Within r²SCAN+U, VTaInO6 (space group C2/c) is found to have a volume of 11.5 Å³ per atom. Within r²SCAN, BaCu3Se3 (space group Pm-3n) is found to have a volume of 22.2 Å³ per atom. SnGeO3 (space group R-3) was studied in r²SCAN+rVV10, where its volume equals 14.6 Å³ per atom. Within r²SCAN+rVV10, Tl3Li2KI6 (space group C2/m) is found to have a volume of 36.9 Å³ per atom.